Calculated properties

crystal; space group; theory; lowest optical phonon frequency at Γ from r2SCAN+U (negative if imaginary) [cm^-1]; highest Γ-point phonon frequency without LO-TO splitting (r2SCAN+U) [cm^-1]; min ωph(q) over cell-doubling q (r2SCAN+U, < 0 if imaginary) [cm^-1]; imaginary soft-mode frequency from r2SCAN with a Hubbard U correction (most negative value, 0 if none) [cm^-1]; highest lattice vibrational frequency from r2SCAN with a Hubbard U correction [cm^-1]; centroid of the r2SCAN+U phonon DOS [cm^-1]
BiFe(BO3)2; R-3; harmonic phonons (r²SCAN+U, with PBEsol+U's Born charges); 116; 1236; 51; 0; 1336; 498
Ba3FeSbO7; Cmcm; harmonic phonons (r²SCAN+U, with PBEsol+U's Born charges); 74; 692; 34; 0; 692; 284